Calculated properties

Crystal, System, Method, Result
4H-silicon carbide, "vanadium on the Si site paired with H at an interstitial site, 4H polytype, charge -2, spin 1, on the quasi-cubic site of Si, about Cs symmetry, nucleus: Si with 4 C at 1.83 to 1.90 Å, 3.16 Å from the atom with the most spin, mean of 3 alike", PBEsol on HSE06 geometries, N↑ − N↓ in the atom's Voronoi cell 0.013 electrons
monoclinic hafnium oxide, "Nb_{Hf}-Vac_{O} complex, charge 0, spin 1/2, on the O site with 4 Hf at a mean 2.20 Å, about C1 symmetry, nucleus: Hf with 7 O at 2.04 to 2.26 Å, 3.32 Å from the atom with the most spin", DFT-HSE06, N↑ − N↓ in the atom's Voronoi cell 0.001 electrons; d contribution to the site's PAW-sphere spin magnetisation 0.001 electrons